[r2SCAN] CoNi3Si8 [No. 69], neutral Si_Ni (site 1 of 2), simulation box of 24 atoms: N(E) within ~0.4 eV of EF = 0.270 states/eV per atom
[r2SCAN] Cu3AgAl3 [P1]: N(E) within ~0.4 eV of EF = 0.263 states/eV per atom, polycrystalline shear modulus in the Voigt-Reuss-Hill approximation = 45.24 GPa, Hill Young's modulus EH = 121.0 GPa, energy of mixing ΔE_mix (reference states: Ag4Al3 and Cu4Al3, both in space group R3) = 28.07 meV/atom, ν_VRH = 0.337, polycrystalline longitudinal elastic wave velocity vl = 5.298 km/s
[r2SCAN] LaZr4Se8 [No. 166], Ti_Zr (site 2 of 2), 1 out of 16: N(E) within ~0.4 eV of EF = 0.449 states/eV per atom
[HSE06] Ag3PTe2S2 [No. 7]: formation enthalpy = -0.16 eV atom⁻¹